Formula & Space group & Case & Method & Remark & Result \\
\hline
MgAgZn2 & P4/mmm & - & DFT (PBEsol) & doubtful & basal-plane ρλ 7.738 10⁻¹⁶ Ω m² \\
Zr2WRh & P4/mmm & - & r2SCAN meta-GGA & - & basal-plane ρλ 11.30 10⁻¹⁶ Ω m²; c-axis resistivity–mean free path product 15.88 10⁻¹⁶ Ω m² \\
MgRh2In & P4/mmm & - & r2SCAN meta-GGA & - & basal-plane ρλ 12.61 10⁻¹⁶ Ω m²; c-axis resistivity–mean free path product 12.65 10⁻¹⁶ Ω m² \\
Al$_3$CaPt & I4mm & - & DFT (PBEsol) & - & basal-plane ρλ 11.16 10⁻¹⁶ Ω m²; c-axis resistivity–mean free path product 13.11 10⁻¹⁶ Ω m²; Poisson's ratio from the Hill-averaged bulk and shear moduli 0.326; longitudinal acoustic velocity (polycrystalline average) 4.873 km s⁻¹; transverse wave speed c$_T$ in a polycrystalline solid 2.477 km s⁻¹; Debye temperature Θ$_D$ from the average sound velocity 307.8 K \\
CuRh$_2$ & I4/mmm & - & r2SCAN meta-GGA & - & basal-plane ρλ 5.230 10⁻¹⁶ Ω m²; c-axis resistivity–mean free path product 5.456 10⁻¹⁶ Ω m² \\
Al$_3$Nb$_2$Ru & R$\bar{3}$m & - & DFT (PBEsol) & - & basal-plane ρλ 11.05 10⁻¹⁶ Ω m²; c-axis resistivity–mean free path product 13.35 10⁻¹⁶ Ω m²; Poisson's ratio from the Hill-averaged bulk and shear moduli 0.279; longitudinal acoustic velocity (polycrystalline average) 6.709 km s⁻¹; transverse wave speed c$_T$ in a polycrystalline solid 3.713 km s⁻¹; Debye temperature Θ$_D$ from the average sound velocity 496.0 K \\
Ca$_3$Cu$_2$ & P$\bar{3}$m1 & - & DFT (PBEsol) & - & basal-plane ρλ 15.66 10⁻¹⁶ Ω m²; c-axis resistivity–mean free path product 12.49 10⁻¹⁶ Ω m²; Poisson's ratio from the Hill-averaged bulk and shear moduli 0.333; longitudinal acoustic velocity (polycrystalline average) 3.871 km s⁻¹; transverse wave speed c$_T$ in a polycrystalline solid 1.936 km s⁻¹; Debye temperature Θ$_D$ from the average sound velocity 219.0 K \\
CuTi$_2$W & P4/mmm & - & r2SCAN meta-GGA & - & basal-plane ρλ 7.740 10⁻¹⁶ Ω m²; c-axis resistivity–mean free path product 10.62 10⁻¹⁶ Ω m² \\
ZrGa & P4/mmm & - & r2SCAN meta-GGA & - & basal-plane ρλ 8.155 10⁻¹⁶ Ω m²; c-axis resistivity–mean free path product 14.71 10⁻¹⁶ Ω m² \\
Ir$_2$NbRu & P4/mmm & - & r2SCAN meta-GGA & - & basal-plane ρλ 8.500 10⁻¹⁶ Ω m²; c-axis resistivity–mean free path product 7.166 10⁻¹⁶ Ω m² \\
InPt$_2$Sn & P4/mmm & - & DFT (PBEsol) & - & basal-plane ρλ 10.65 10⁻¹⁶ Ω m²; c-axis resistivity–mean free path product 10.59 10⁻¹⁶ Ω m² \\
CaRh3InGe & P-6m2 & - & DFT (PBEsol) & - & basal-plane ρλ 32.07 10⁻¹⁶ Ω m²; c-axis resistivity–mean free path product 5.382 10⁻¹⁶ Ω m²; Poisson's ratio from the Hill-averaged bulk and shear moduli 0.336; longitudinal acoustic velocity (polycrystalline average) 4.873 km s⁻¹; transverse wave speed c$_T$ in a polycrystalline solid 2.425 km s⁻¹; Debye temperature Θ$_D$ from the average sound velocity 308.0 K \\
GaIrV & I4mm & - & r2SCAN meta-GGA & - & basal-plane ρλ 13.63 10⁻¹⁶ Ω m²; c-axis resistivity–mean free path product 7.920 10⁻¹⁶ Ω m² \\
AlCaGePd & R3m & - & r2SCAN meta-GGA & - & basal-plane ρλ 12.76 10⁻¹⁶ Ω m²; c-axis resistivity–mean free path product 15.84 10⁻¹⁶ Ω m² \\
RuCd2 & I4/mcm & - & r2SCAN meta-GGA & - & basal-plane ρλ 13.54 10⁻¹⁶ Ω m²; c-axis resistivity–mean free path product 6.690 10⁻¹⁶ Ω m² \\
CuGaLaNi & R3m & - & r2SCAN meta-GGA & - & basal-plane ρλ 10.30 10⁻¹⁶ Ω m²; c-axis resistivity–mean free path product 28.95 10⁻¹⁶ Ω m² \\
Ti2TaLi & P4/mmm & - & DFT (PBEsol) & - & basal-plane ρλ 8.457 10⁻¹⁶ Ω m²; c-axis resistivity–mean free path product 14.25 10⁻¹⁶ Ω m² \\
fluorite-type CoSi$_2$ & - & -2% uniaxial strain along [111] & DFT (PBEsol) & - & basal-plane ρλ 9.360 10⁻¹⁶ Ω m²; c-axis resistivity–mean free path product 9.160 10⁻¹⁶ Ω m²; E(ε) − E(0) 4.488 meV per atom; uniaxial normal stress (compression negative) -5.559 GPa \\
Ba$_5$Ga & P4/mmm & - & DFT (PBEsol) & - & basal-plane ρλ 21.32 10⁻¹⁶ Ω m²; c-axis resistivity–mean free path product 28.90 10⁻¹⁶ Ω m²; Poisson's ratio from the Hill-averaged bulk and shear moduli 0.229; longitudinal acoustic velocity (polycrystalline average) 2.186 km s⁻¹; transverse wave speed c$_T$ in a polycrystalline solid 1.296 km s⁻¹; Debye temperature Θ$_D$ from the average sound velocity 117.0 K \\
Ca3CuSn2 & P4/mmm & - & DFT (PBEsol) & - & basal-plane ρλ 11.51 10⁻¹⁶ Ω m²; c-axis resistivity–mean free path product 30.06 10⁻¹⁶ Ω m²; Poisson's ratio from the Hill-averaged bulk and shear moduli 0.266; longitudinal acoustic velocity (polycrystalline average) 4.025 km s⁻¹; transverse wave speed c$_T$ in a polycrystalline solid 2.271 km s⁻¹; Debye temperature Θ$_D$ from the average sound velocity 257.2 K \\
CaCu$_3$Si & I4mm & - & DFT (PBEsol) & - & basal-plane ρλ 11.31 10⁻¹⁶ Ω m²; c-axis resistivity–mean free path product 11.05 10⁻¹⁶ Ω m²; Poisson's ratio from the Hill-averaged bulk and shear moduli 0.372; longitudinal acoustic velocity (polycrystalline average) 4.893 km s⁻¹; transverse wave speed c$_T$ in a polycrystalline solid 2.207 km s⁻¹; Debye temperature Θ$_D$ from the average sound velocity 294.8 K \\
AgPt$_2$Ta & I4/mmm & - & BEEF-vdW & - & basal-plane ρλ 23.60 10⁻¹⁶ Ω m²; c-axis resistivity–mean free path product 19.35 10⁻¹⁶ Ω m² \\
TiNbWAl & P4mm & - & r2SCAN meta-GGA & - & basal-plane ρλ 20.88 10⁻¹⁶ Ω m²; c-axis resistivity–mean free path product 30.15 10⁻¹⁶ Ω m² \\
InMgPt & I4mm & - & r2SCAN meta-GGA & - & basal-plane ρλ 12.07 10⁻¹⁶ Ω m²; c-axis resistivity–mean free path product 15.19 10⁻¹⁶ Ω m² \\
CuO & P42/mmc & +2.4% uniaxial strain along [001] & r2SCAN meta-GGA & - & basal-plane ρλ 16.26 10⁻¹⁶ Ω m²; c-axis resistivity–mean free path product 7.960 10⁻¹⁶ Ω m²; E(ε) − E(0) 4.939 meV per atom; uniaxial normal stress (compression negative) 6.268 GPa \\
InSbTi & P4/nmm & - & DFT (PBEsol) & - & basal-plane ρλ 10.54 10⁻¹⁶ Ω m²; c-axis resistivity–mean free path product 12.61 10⁻¹⁶ Ω m²; Poisson's ratio from the Hill-averaged bulk and shear moduli 0.307; longitudinal acoustic velocity (polycrystalline average) 4.364 km s⁻¹; transverse wave speed c$_T$ in a polycrystalline solid 2.303 km s⁻¹; Debye temperature Θ$_D$ from the average sound velocity 277.3 K \\
GaRh$_2$Ti & P4/mmm & - & r2SCAN meta-GGA & - & basal-plane ρλ 13.64 10⁻¹⁶ Ω m²; c-axis resistivity–mean free path product 7.523 10⁻¹⁶ Ω m² \\
AlPd$_2$SrTi & I$\bar{4}$m2 & - & DFT (PBEsol) & - & basal-plane ρλ 11.67 10⁻¹⁶ Ω m²; c-axis resistivity–mean free path product 24.91 10⁻¹⁶ Ω m²; Poisson's ratio from the Hill-averaged bulk and shear moduli 0.399 \\
Au$_2$HfZr & P4mm & - & r2SCAN meta-GGA & - & basal-plane ρλ 12.76 10⁻¹⁶ Ω m²; c-axis resistivity–mean free path product 21.51 10⁻¹⁶ Ω m² \\
Hf2TaC2N & I4mm & - & DFT (PBEsol) & - & basal-plane ρλ 8.824 10⁻¹⁶ Ω m²; c-axis resistivity–mean free path product 16.65 10⁻¹⁶ Ω m²; Poisson's ratio from the Hill-averaged bulk and shear moduli 0.214; longitudinal acoustic velocity (polycrystalline average) 6.361 km s⁻¹; transverse wave speed c$_T$ in a polycrystalline solid 3.836 km s⁻¹; Debye temperature Θ$_D$ from the average sound velocity 559.2 K \\
V2ZnN & R-3m & on the lattice of Ti2ZnN & r2SCAN meta-GGA & - & basal-plane ρλ 13.51 10⁻¹⁶ Ω m²; c-axis resistivity–mean free path product 10.06 10⁻¹⁶ Ω m² \\
AuNiZr$_2$ & P4mm & - & r2SCAN meta-GGA & - & basal-plane ρλ 12.68 10⁻¹⁶ Ω m²; c-axis resistivity–mean free path product 15.34 10⁻¹⁶ Ω m² \\